rev-vdW-DF2 predicts that parallel-stacked bilayer MoS₂ along the AbA BcB → AbA CaC sliding path (biaxial strain ε = +4%, site order: bottom to top, uppercase = anion) (remark: not checked against measurements; sensitive to the choice of valence shells) has a FK-model line energy of a shear stacking boundary of 0.888 eV/nm, a Frenkel-Kontorova tensile soliton energy of 1.444 eV/nm and a tensile domain wall thickness in the FK model of 5.37 nm. BEEF-vdW on rescaled rev-vdW-DF2 geometries gives F absorbed interstitially below the stepped Mo(321) surface (most favorable subsurface site in the 2.15–4.3 Å depth range for the most weakly adsorbed atom at a coverage of 5.4 F atoms per nm² (3 per supercell), the rest left on the surface) (remark: the same calculation in rev-vdW-DF2 missed its lab check on pure metals) an E − E(F on surface) of 5.91 eV. r²SCAN on HSE06 geometries gives C_{O} in ferroelectric orthorhombic HfO₂ (charge +1, spin 1/2, on the O site with 4 Hf at a mean 2.18 Å, about C1 symmetry, nucleus: O with 3 Hf at 2.04 to 2.15 Å, 2.72 Å from the atom with the most spin) (remark: the electron may be partly the host's own; in a test radical the isotropic part was over 25% off the all-electron value) an isotropic ¹⁷O HFCC of -12.5 MHz and an axial component of the ¹⁷O hyperfine tensor, (A∥ − A_iso)/2 of -5.56 MHz. rev-vdW-DF2 gives Ru(cyclo[C(C(CH3)2)CHCHC(CH3)CHCH])(tmm) adsorbed on Ru(0001) (tmm: trimethylenemethane) a net QTAIM charge on the adsorbate of -0.80 e, an adsorption-induced work function change at a coverage of one adsorbate per 1.59 nm² of -1.27 eV and a maximum harmonic vibrational wavenumber of the adsorbate of 3053 1/cm. HSE06 on r²SCAN geometries gives ZnO (P63mc) at a doping level of 1.2×10²¹ cm⁻³ (2.78% substitution of O by Br) (regularly spaced neutral dopants, constrained to the pristine r2SCAN cell, no SO coupling) (remark: this method missed its lab check) an optical effective mass along the c axis (undoped host, rigid bands, same electron concentration) of 0.435 mₑ and an optical effective mass for E ⊥ c (pure host, rigid bands, equal electron count) of 0.453 mₑ. ωB97M-V//ωB97X-D3(BJ) predicts that the gas-phase dissociation Nb(NMe2)2⁻ → Nb(NMe2)⁻ + NMe2 (remark: not checked against measurements) has a D(0 K) of 3.30 eV. DFT (r2SCAN) gives a Zn atom (neighbours O at 1.89, 2.06, 2.07, 2.07 and 2.31 Å; nearest metal In at 2.98 Å; 3.09 Å from the defect) at interstitial H (charge +1; as a hydroxyl; nearest metals Zn at 2.3 Å, In at 2.5 Å, Zn at 2.6 Å, Ga at 2.6 Å and Zn at 2.8 Å) in InGaZnO₄ with an amorphous structure (remark: such values missed their lab check; a learned potential made the glass) a C_Q(⁶⁷Zn) of -16.9 MHz and a ηQ of 0.34. PBE0-D3(BJ) on a saddle from the learned potential OrbMol-v2 gives the gas-phase addition OsO4 + BH3 → OsH(O)3(BH2O) (remark: not checked against measurements; DFT didn't confirm this saddle) a ΔEel(separated reactants → TS) for step 1 of 2 on the singlet potential energy surface of -1.4 kJ mol⁻¹. DFT (r2SCAN) predicts that an extra Cl atom in amorphous TaN (in one cell, at the highest saddle of the easiest endless path, with nearby atoms Ta 2.36, Ta 2.38, N 2.44, Ta 2.44, N 2.50, N 2.57, N 2.64, N 2.68, Ta 2.69 Å away, without zero-point energy) (remark: not checked against measurements; the glass itself settled at a saddle, which makes this unsure; for H in metallic glasses such barriers are mostly above the measured ones; a learned potential made the glass) has an Ea for permeation from Cl₂(g) per atom of 3.76 eV. PBEsol ΔSCF on r²SCAN+rVV10 geometries predicts that a surface Ga atom (bonded to 3 As, and to S of the adsorbate; 0.4 Å below the adsorbate-free surface's top heavy atom) beside intact adsorbed EtSH on bare GaAs(110) (coverage 0.74 per nm²) (remark: its lab check passed, but had no case like this) has a ΔBE(Ga 2p3/2) vs. the substrate peak of 0.08 eV. HSE06 ΔSCF on r²SCAN+rVV10 geometries predicts that a C atom (in C5H8O2; bonded to H and 2 C) of reacted acetylacetone (enol) (inserted into a surface Si-Si bond) on Si(100)-(2×1) slab with one OH at the same end of every dimer in a row and one H at the opposite end (θ = 0.85 nm⁻²) (remark: not checked against measurements; other products may be lower) has a BE(C 1s) − BE(C 1s of C bonded to H and 2 C in Hacac gas) of -1.50 eV. r²SCAN+rVV10 predicts that an isolated slab with 4 metal-atom layers built from bulk P21/c ZrO₂ in the (011) orientation (no adsorbates) (remark: not checked against measurements) has an eff. coordination no., cation layer 1 from the surface, avg. of both faces of 5.2 and an eff. coordination no., cation layer 2 from the surface, avg. of both faces of 6.4. RPBE on r²SCAN geometries predicts that 1/2[11̄0](111) slip in Al1 Ti1 (P4/mmm) (2% biaxial compressive strain in the plane) (remark: not checked against measurements) has an unstable stacking energy, atoms relaxed laterally as well as along the fault normal of 520 mJ/m². rev-vdW-DF2 gives disilazane adsorbed on bare Cu(111) (coverage 1.14 × 10¹⁴ cm⁻², molecular state) (remark: the same calculation in r2SCAN+rVV10 missed its lab check) an adsorption energy, defined as E(adsorbate/surface) − E(surface) − E(free adsorbate) of -0.66 eV. optB88-vdW//rev-vdW-DF2 predicts that the reaction RhH(PF3)4(g) + SiHCl3(g) + 1/2 H2(g) → RhSi(s) + 4 PF3(g) + 3 HCl(g) (remark: this method missed its lab check, putting depositions too far uphill) has a ΔE_rxn (electronic) of 2.71 eV, a reaction free energy ΔG(T = 200 °C, pi = 1 bar for each gas) of -0.76 eV, a reaction free energy ΔG(T = 300 °C, pi = 1 bar for each gas) of -1.42 eV and a reaction free energy ΔG(T = 400 °C, pi = 1 bar for each gas) of -2.08 eV. r²SCAN+rVV10 predicts that trifluoroacetylacetone (enol) adsorbed on α-cristobalite SiO2(101) with 2.4 OSiMe3 and 2.4 OH per nm² (coverage 0.61 per nm², reacted: C6H8O2F3 (with CH3 from the surface, on Si), 1 O-H bond opened and 1 O-H bond formed) (remark: not checked against measurements; one of several forms of this termination; other products may be lower) has a reactive adsorption energy relative to the gas-phase molecule (negative = exothermic) of -1.55 eV.